First-principles data

formula & system & theory & remark & max. H depth relative to the highest host atom (positive below, negative above) [Å] & closest approach d$_{min}$ of the incident particle to any F atom [Å] & closest approach d$_{min}$ of the incident particle to any Si atom [Å] & maximum recoil energy of any Si target atom [eV] & maximum recoil energy of any F target atom [eV] \\
\hline
clean Si(100)-p(2×2) asymmetric-dimer surface after addition of 13.5 F/nm² & one impact of a neutral 25 eV H atom, impinging along the normal, aimed 0.1 Å from the highest Si, with the line 1.30 Å from an F atom 0.8 Å over the top and 1.50 Å from an F atom 0.6 Å over the top, surface at 0 K & r2SCAN molecular dynamics & the pseudopotentials make the closest collision's repulsion too low; one trajectory, not a mean & -0.69 & 1.33 & 0.70 & 2.80 & 0.77 \\